Computed values

Cu2CdGeSeTe3 (Cm), -0.75% biaxial strain in the (001) plane by HSE03+SOC → calculated band gap 0.3 eV
t-Se, -1% biaxial strain in the (0001) plane by DFT-LDA (remark: doubtful: it relaxed to a cell whose proportions differ from the given one's by over 8%) → calculated band gap 0.1 eV; vs experiment: unstrained Se (hexagonal, P3121): band gap 1.74 eV (300 K)
HfAgZnIn (P4mm) by DFT-LDA → calculated band gap 0.0 eV
VTi$_3$Si$_2$Ge$_2$ (Pmmm, orthorhombic) by DFT (PBEsol) → calculated band gap 0.0 eV
Sc$_5$Te (P4/mmm, tetragonal) by HSE06 hybrid DFT → calculated band gap 0.0 eV
C$_4$SiGe$_5$ (Cm, monoclinic) by HSE06 hybrid DFT → calculated band gap 0.0 eV
AlBr$_2$I (P$\bar{1}$, triclinic) by r2SCAN-L → calculated band gap 3.9 eV
body-centered tetragonal Ga by HISS → calculated band gap 0.0 eV; vs experiment: Ga (phase not stated): band gap 0 eV (a metal, no gap)